Computed values

[GGA-PBEsol] monoclinic Ti2AgNaRb2O6 (space group C2, No. 5): electron band mass = 0.91 m₀